Q: What does r2SCAN give for La3Mg (I4/mmm)?
A: The zz component of the Mg electric-field-gradient tensor in its principal axis system is 0.08 ×10²¹ V/m², the asymmetry parameter η of the Mg EFG tensor is 0.00, the magnitude of C_Q(Mg) is 0.402 MHz and the position of the highest-frequency peak in the magnesium NQR spectrum is 0.121 MHz.

Task: estimate the r2SCAN+rVV10 result for Li2In2GeSe6 (Cc).
Answer: formation energy per atom -0.82 eV/atom

Task: estimate the r2SCAN+rVV10 result for orthorhombic Cs2ZnSiSe4 (Fddd).
Answer: energy above hull (E_hull) 2 meV/atom, atomization energy per atom 3.45 eV/atom and crystallographic density D_x 4.29 g/cc

Task: estimate the r2SCAN+rVV10 result for CsAcVS4 (P21/m).
Answer: per-atom electron population of the occupied Cs(5p) states 6.0, DOS-weighted average of E − E_VBM over occupied Cs 5p states -8.79 eV, per-atom electron population of the occupied Ac(6d) states 1.8, per-atom electron population of the occupied Ac(5f) states 0.4, DOS-weighted average of E − E_VBM over occupied Ac 5f states -3.05 eV and per-atom electron population of the occupied V(3d) states 3.7